TaWCr₂ intermetallic in Fm3̄m, no. 225 by AM05 → near-Fermi-level density of states (DOS, window half-width ≈ 0.4 eV) 0.597 states/eV per atom
barium yttrium boride BaYB₁₂ in P4/mmm, no. 123, point defect Ga_B (site 1 of 3), 1 in 24 by r2SCAN+rVV10 → near-Fermi-level density of states (DOS, window half-width ≈ 0.4 eV) 0.073 states/eV per atom
Co2HfSi2 in I4/mmm, In substituting for Hf, 11.1% In by GGA-PBEsol → near-Fermi-level density of states (DOS, window half-width ≈ 0.4 eV) 0.566 states/eV per atom
CaYPd₆ intermetallic in P6̄m2, no. 187 by GGA-PBEsol → near-Fermi-level density of states (DOS, window half-width ≈ 0.4 eV) 0.763 states/eV per atom
Zr₃AlC₂ MAX phase, point defect Pb_Zr (6-fold site), 1 in 18 by HSE → near-Fermi-level density of states (DOS, window half-width ≈ 0.4 eV) 0.243 states/eV per atom
Pt₅AuZn₂ intermetallic in Pbam, no. 55 by r²SCAN → near-Fermi-level density of states (DOS, window half-width ≈ 0.4 eV) 0.714 states/eV per atom
cerium palladium germanide CePd₂Ge₂ in I4/mmm, no. 139, point defect V_Ge (q = 0), 25-atom cell by GGA-PBEsol → near-Fermi-level density of states (DOS, window half-width ≈ 0.4 eV) 2.143 states/eV per atom, spin polarization near the Fermi level 41.07 %, total magnetic moment per cell 3.016 μ_B, max. atomic spin moment ms 0.558 μ_B
Sc₃Pd₂Zn₃ intermetallic in P6̄2m, no. 189 by HSE → near-Fermi-level density of states (DOS, window half-width ≈ 0.4 eV) 0.513 states/eV per atom
RuCo3Si8 in Fmmm, Ni substituting for Co (site 2 of 2), 1 in 6 by HSE → near-Fermi-level density of states (DOS, window half-width ≈ 0.4 eV) 0.298 states/eV per atom
VCr₂ intermetallic in Fd3̄m, no. 227 by GGA-PBEsol → near-Fermi-level density of states (DOS, window half-width ≈ 0.4 eV) 1.240 states/eV per atom
RhPtAl₂ intermetallic in Cmmm, no. 65, point defect Rh_Pt (q = 0), 32-atom cell by r²SCAN → near-Fermi-level density of states (DOS, window half-width ≈ 0.4 eV) 0.293 states/eV per atom
Ge₂Si₃C₃ in Amm2, no. 38, point defect V_C (q = 0) (site 2 of 2), 32-atom cell by LDA → near-Fermi-level density of states (DOS, window half-width ≈ 0.4 eV) 0.152 states/eV per atom
Mg3TiTa3N8 in R-3m by GGA-PBEsol → near-Fermi-level density of states (DOS, window half-width ≈ 0.4 eV) 0.164 states/eV per atom
Rh₄Pt₅ intermetallic in I4/mmm, no. 139 by mBEEF → near-Fermi-level density of states (DOS, window half-width ≈ 0.4 eV) 1.460 states/eV per atom
Y3RhSi3 in P-1, Pt substituting for Rh, 1 in 4 by SOGGA11 → near-Fermi-level density of states (DOS, window half-width ≈ 0.4 eV) 0.595 states/eV per atom
Sc₈Ge₃BiTe₄ in R3̄m, no. 166 by HSE → near-Fermi-level density of states (DOS, window half-width ≈ 0.4 eV) 0.196 states/eV per atom
Pd₃In intermetallic in Pm3̄m, no. 221, point defect Fe_Pd, 1 in 24 by r²SCAN → near-Fermi-level density of states (DOS, window half-width ≈ 0.4 eV) 0.569 states/eV per atom, spin polarization near the Fermi level -14.28 %, total magnetic moment per cell 4.652 μ_B, max. atomic spin moment ms 3.573 μ_B
La₈As₃Se₅ in R3̄m, no. 166, point defect V_Se (q = 0) (site 1 of 3), 32-atom cell by GGA-PBEsol → near-Fermi-level density of states (DOS, window half-width ≈ 0.4 eV) 0.536 states/eV per atom
Mg₂Au₄Sn intermetallic in C2/m, no. 12, point defect V_Au (q = 0) (next to 8 Au and 6 Mg), 42-atom cell by GGA-PBEsol → near-Fermi-level density of states (DOS, window half-width ≈ 0.4 eV) 0.299 states/eV per atom
barium iridium rhodium oxide BaIrRhO₆ in P312, no. 149, point defect Fᵢ (q = 0), 27-atom cell by LAK → near-Fermi-level density of states (DOS, window half-width ≈ 0.4 eV) 0.480 states/eV per atom
Hf₄ZrCu intermetallic in P4/mmm, no. 123, point defect Ti_Zr, 1 in 4 by GGA-PBEsol → near-Fermi-level density of states (DOS, window half-width ≈ 0.4 eV) 1.058 states/eV per atom
calcium yttrium copper germanide CaYCu₂Ge₂ in P3̄m1, no. 164 by GGA-PBEsol → near-Fermi-level density of states (DOS, window half-width ≈ 0.4 eV) 0.499 states/eV per atom
calcium rhodium arsenide CaRh₆As₄ in P6̄m2, no. 187 by r²SCAN → near-Fermi-level density of states (DOS, window half-width ≈ 0.4 eV) 0.452 states/eV per atom
titanium ruthenium silicide TiRuSi in Pnma, no. 62, point defect Hf_Ti, 1 in 8 by GGA-PBEsol → near-Fermi-level density of states (DOS, window half-width ≈ 0.4 eV) 0.582 states/eV per atom
TiCoNiZn in F-43m, neutral Ti-on-Co antisite, 32-atom cell by r²SCAN (remark: doubtful) → near-Fermi-level density of states (DOS, window half-width ≈ 0.4 eV) 0.404 states/eV per atom, spin polarization near the Fermi level 42.26 %, total magnetic moment per cell 9.156 μ_B, max. atomic spin moment ms 1.315 μ_B
PtPd2Ni5Si4 in Pm by SOGGA11 → near-Fermi-level density of states (DOS, window half-width ≈ 0.4 eV) 0.287 states/eV per atom
Pd₂Au₅Ag intermetallic in Pbam, no. 55, point defect Cd_Au (site 1 of 3), 1 in 20 by r²SCAN → near-Fermi-level density of states (DOS, window half-width ≈ 0.4 eV) 0.294 states/eV per atom
palladium bismuth phosphide Pd₄BiP in Cm, no. 8 by r²SCAN → near-Fermi-level density of states (DOS, window half-width ≈ 0.4 eV) 0.361 states/eV per atom
vanadium tin oxide VSnO₂ in R3̄m, no. 166, point defect Bi_Sn, 1 in 7 by TM → near-Fermi-level density of states (DOS, window half-width ≈ 0.4 eV) 0.518 states/eV per atom, spin polarization near the Fermi level 76.11 %, total magnetic moment per cell 13.43 μ_B, max. atomic spin moment ms 1.791 μ_B
La₂ScIr₄Ga₃ intermetallic in C222, no. 21 by MS0 → near-Fermi-level density of states (DOS, window half-width ≈ 0.4 eV) 0.525 states/eV per atom
Ta₅VSn₂ intermetallic in P4̄m2, no. 115 by HSE → near-Fermi-level density of states (DOS, window half-width ≈ 0.4 eV) 0.812 states/eV per atom
MgTaNi₂ intermetallic in P4/mmm, no. 123, point defect Ti_Ta, 1 in 8 by r²SCAN → near-Fermi-level density of states (DOS, window half-width ≈ 0.4 eV) 0.616 states/eV per atom